First-principles data

BiS5SbSn2 (Cm) | PET-OMAD-S+D3(BJ) (machine-learned potential) | bulk modulus B_0 49 GPa
LiCe2O3H (Immm) | PBEsol | calculated band gap 0.0 eV
Zr3Mn3Ge2Si (P-62m) | HSEsol | calculated band gap 0.0 eV
Au6GaMg5 (C2/m), neutral V_Mg (next to 8 Au and 6 Mg), 24-site supercell | PBEsol+SOC (remark: doubtful) | electronic DOS in a window of about ±0.4 eV centered on the Fermi energy 0.309 states/eV per atom
La2IrRh3Ga4 (P-4m2), neutral Rh vacancy (site 3 of 3), 30-atom cell | r2SCAN | electronic DOS in a window of about ±0.4 eV centered on the Fermi energy 0.521 states/eV per atom
Se4VZr (P2/m) | LDA | net magnetic moment μ 0.2 μB per atom
Ge2Nb2Ti (P4/mbm), neutral V_Ti, 30-site supercell | MS-PBEl | electronic DOS in a window of about ±0.4 eV centered on the Fermi energy 0.452 states/eV per atom
Pb3S2Se (P21/m) | PBEsol (remark: doubtful: it relaxed to a cell whose proportions differ from the given one's by over 8%) | min. optical phonon freq. at Γ (imag. as negative) 31.01 cm^-1
BiCuZn (Cmcm) | r2SCAN | electronic DOS in a window of about ±0.2 eV centered on the Fermi energy 0.260 states/eV per atom
Rb2Cd2SSe2 (C2/m), (110) surface, 4.1 Å film | r2SCAN+D3(BJ)-ATM | E_vac − E_VBM 4.4 eV
HKO (P21/c) | LDA | calculated band gap 3.6 eV
LaOSe2Te(100) (P4/nmm), 8.2 Å slab | PBEsol | surface energy γ 0.7 J/m^2
AsSY(010) (Pnma), 3.8 Å slab | PBEsol | mean nearest-neighbor separation 2.584 Å | distance between the top and bottom atomic planes of the slab 3.058 Å | minimum atomic pair distance r_min 2.568 Å
PS2Y3 (C2/m) | PBEsol | formation energy per atom -2.0 eV per atom
Pd2AuBi, (110) film, about 9 Å thick, with Pt for the outermost Au | PBEsol (remark: doubtful) | electronic DOS in a window of about ±0.2 eV centered on the Fermi energy 0.481 states/eV per atom
PdPt6V (P4/mmm), neutral O_i, 32-atom supercell, elemental reference states | PBEsol | E_form 2.9 eV
HgRb2SnTe4 (I-42m) | LMBJ | calculated widest gap in the density of states around E_F 0.990 eV | calculated energy separation between the highest filled and lowest empty states 0.990 eV
Fe2Ni5Pt (R3m), Ru_Fe (next to 6 Fe and 6 Ni), 25% Ru doping | PBEsol | electronic DOS in a window of about ±0.4 eV centered on the Fermi energy 1.327 states/eV per atom | spin polarisation in the vicinity of the Fermi level -40.95 % | total spin magnetic moment of the cell 13.96 μB | maximum spin magnetic moment on a single atom 2.715 μB
Cd3MgTe4 (Cm), Al_Cd (site 2 of 3), 1/12 substitution | r2SCAN | calculated widest gap in the density of states around E_F 1.459 eV | calculated energy separation between the highest filled and lowest empty states 0.000 eV
IrO3Sr (P63mc) | r2SCAN | formation energy per atom -1.8 eV per atom
BaIrO6Sc (P312) | PBEsol | net magnetic moment μ 0.2 μB per atom
Cl4I2K2Mn (I4/mmm) | PBEsol | V/N 29 A^3/atom
MoRu4Ti5 (P4/mmm) | optPBE-vdW | electronic DOS in a window of about ±0.2 eV centered on the Fermi energy 0.556 states/eV per atom
BrCdSbSr (R-3m), As_Sb, 1/8 substitution | HSE06+D3(BJ) (remark: doubtful) | calculated widest gap in the density of states around E_F 1.017 eV